compound	symmetry	system	functional	remark	result
GaAlMn₂LaGe	P4mm, tetragonal	-	HSE	doubtful: it relaxed to a cell whose proportions differ from the given one's by over 8%	formation enthalpy -0.25 eV atom⁻¹
La2Cr2O3S2	I4/mmm	-	WC	not the ground state	density of electronic states g(E) within roughly 0.2 eV on either side of the Fermi level 0.345 states/eV per atom; spin polarization near the Fermi level 75.99 %; max. atomic spin moment ms 3.507 μB
AuKCs₃I₂Cl	Pm, monoclinic	-	r2SCAN+D4	-	formation enthalpy -1.56 eV atom⁻¹
ordered K₀.₅Rb₀.₅HF₂	I422, tetragonal	-	GGA-PBEsol	-	ε(0) 6.7
IrLaSr	P3m1, trigonal	-	r²SCAN	-	V/N 36.3 Å³/atom
GeTeSe	P3m1, trigonal	-	LDA	doubtful: the cell and its end members may not have kept one structure	E_mix (ref. GeTe₂ and GeSe₂, both P-3m1) 38.20 meV atom⁻¹
GaCo₃Sc₂	R-3m, rhombohedral	+1% axial strain along [1-100] at fixed cross-section	r²SCAN	-	average nearest-neighbour interatomic distance 2.534 Å; smallest first-neighbour distance of gallium 2.402 Å; longest Ga–neighbour distance in the first coordination sphere 2.408 Å
NiPd₂Si₆	P-3m1, trigonal	-	r²SCAN	-	formation enthalpy -0.19 eV atom⁻¹
AlGa₂P₃	P3m1, trigonal	-	GGA-PBEsol	-	lowest optical phonon frequency at Γ (imaginary shown as negative) 49.34 cm⁻¹
LuLa₃O₆	P3m1, trigonal	ε_[0001] = +2.4%, uniaxial	HSE	-	computed Eg^dir 5.492 eV
TiSe	P-6m2	-	r²SCAN	-	highest zone-center phonon frequency of the computed cell 300.8 cm⁻¹
In5Al3Sb8	Cm	-	HSE	-	average nearest-neighbor distance at the 4-coordinate Sb site 2.773 Å
AgPtC₄N₄	Cmcm, orthorhombic	-	r2SCAN+rVV10	-	formation enthalpy 0.47 eV atom⁻¹
Sc2BiSe	R-3m	-	rev-vdW-DF2	-	density of electronic states g(E) within roughly 0.2 eV on either side of the Fermi level 0.553 states/eV per atom; average Fermi velocity 4.164 10⁵ m/s; Voigt–Reuss–Hill shear modulus 40.38 GPa; modulus of elasticity (Hill average) 101.7 GPa; stiffness matrix element C11 117.1 GPa; stiffness matrix element C12 36.65 GPa
Lu₂Ba₂O₅	P4/mmm, tetragonal	-	GGA-PBEsol	-	computed Eg 2.00 eV
AuPt₂Mo	P4/mmm, tetragonal	-	HSE12s	-	incompressibility 230 GPa